DFT results

Zr5Ge3Te [Cmcm, orthorhombic], (130)-oriented surface
functional: r²SCAN
work function: 3.90 eV

TiW7 [P4/mmm, tetragonal], (112)-oriented surface
functional: r²SCAN
work function: 4.81 eV

LiTaIr2 [Fm-3m, cubic], (110)-oriented surface
functional: r²SCAN
work function: 4.44 eV

Ti3BO [Pnma, orthorhombic], (100)-oriented surface
functional: r²SCAN
work function: 3.76 eV

Co5Ge [P-3m1], (10-10) surface
functional: r²SCAN
work function: 4.42 eV

LaRu2AsN [Cmcm], (112) surface
functional: r²SCAN
work function: 3.54 eV

YCo2B2 [I4/mmm, tetragonal], (105)-oriented surface, treated as non-magnetic
functional: r²SCAN
work function: 3.30 eV

IrGe [Pnma, orthorhombic], (010)-oriented surface
functional: r²SCAN
work function: 4.82 eV

ZrOs2 [P63/mmc, hexagonal], (10-10)-oriented surface
functional: r²SCAN
work function: 3.94 eV

eta-Hf3N2 [R-3m, rhombohedral], (01-18)-oriented surface
functional: r²SCAN
work function: 2.75 eV

CoGa2Al6 [P-62m, hexagonal], (10-10)-oriented surface, treated as non-magnetic
functional: r²SCAN
work function: 4.32 eV

Li2Hf3N4 [P63/mmc, hexagonal], (0001)-oriented surface
functional: r²SCAN
work function: 2.59 eV